Computed values

compound	symmetry	case	functional	work function [eV]
AgCuZn2	I-4m2, tetragonal	(100) surface, 5.6 Å slab	r2SCAN+SOC	4.37
IrPtW2	P4/mmm, tetragonal	(110) surface, 9.6 Å slab	LDA	5.08
GeNdTi	P4/nmm, tetragonal	(001) surface, 7.8 Å slab	r2SCAN	2.31
In3Pd2	-	(100) slab, ~11 Å thick, outermost In replaced by Tl	r2SCAN	4.22